When Cu_Ru substitutional defect in amorphous Ru50Zr50 (mean across local environments, one per site) is calculated with RPBE on r2SCAN geometries (remark: not checked against measurements; a learned potential made the glass; sites were chosen for an easy hop of the host's atom), the binding energy to a neighboring Ru vacancy (positive = attractive) is -0.11 eV and the vacancy-mediated migration barrier into an adjacent Ru vacancy is 0.87 eV.